DFT results

When one impact of a neutral 8 eV He atom on pristine tungsten (100) surface (incident along the normal, on a line that passes 1.18 Å from W at the top and 1.79 Å from W at the top, slab at 0 K) is calculated with r²SCAN molecular dynamics (remark: not checked against measurements; one trajectory, not a mean), the number of ruptured substrate bonds in the final configuration is 0.00.
When Si–H bond cleavage in SiH₃-H by HF in aqueous solution (plus 3 explicit H2O, etchant conc. 1 M, proceeding associatively) is calculated with PBE0-D3(BJ)/SMD//B3LYP-D4 (remark: this method missed its lab check), the free energy of activation ΔG_act (25 °C, max. rise from reactants or any prior minimum) is 81.3 kJ/mol and the log₁₀(k_TST/s⁻¹) per bond (25 °C, [etchant] = 1 M) is -1.4.
When an O atom (bonded to 3 Ga; 3.95 Å from the defect) at interstitial H (charge -1; as H on metal; nearest metals Ga at 1.5 Å, Ga at 2.9 Å, Ga at 2.9 Å, Ga at 3.0 Å and Ga at 3.0 Å) in Ga₂O₃ with an amorphous structure is calculated with r2SCAN (remark: not checked against measurements; a learned potential made the glass; usually not the lowest form at this charge; includes a lasting rearrangement of the glass; without the cell's charged background, about 0.2 eV higher per unit of positive charge; with the core hole its sign may differ), the initial-state contribution to the O 1s binding energy shift from the average over O atoms in the defect-free film is 0.44 eV and the O 1s binding energy shift in the initial-state approximation, relative to the same atom without the defect is 0.06 eV.
When the reaction O-H* + Si3H8 → O-SiH2(SiH3)* + SiH4 on amorphous SiO2 with 4.1 OH per nm² (1.45 nm² cell) is calculated with HSE06-D3(BJ)//r²SCAN+rVV10 (remark: not checked against measurements; one patch of a glass that a learned potential made; the slab has a lower form), the reaction energy to the adsorbed products, relative to the separated reactants is -1.31 eV, the reaction energy from the separated reactants to the separated products is -1.13 eV and the by-product desorption energy is 0.18 eV.